Calculated properties

tetragonal AgMg5 in #140, using the AgCd5 cell parameters
functional: TM
density of states within about 0.4 eV of the Fermi level: 0.387 states/eV per atom

Y4PdAu2Zn in R-3m
functional: r2SCAN
formation energy: -0.80 eV/atom

trigonal HfS6TaZr in #156, at 0.5 gigapascals
functional: TASK
theoretical band gap: 0.00 eV

monoclinic Au2Rb2S5Se in #5
functional: HSE06
mean distance from the Rb site to its first shell of neighbours: 3.578 Å

tetragonal Ge3Mg4Sr in #123
functional: revTPSS
volume: 22.1 Å³/atom

NiAgAl4 in P3m1
functional: PET-OMat-S (machine-learned potential)
lowest optical phonon at the zone centre (negative if imaginary): 53.93 cm⁻¹

monoclinic Co2CuNiSn4 in #12
functional: PBEsol
volume: 16.9 Å³/atom

orthorhombic Al4CoCu3 in #65
functional: r2SCAN
formation energy: -0.32 eV/atom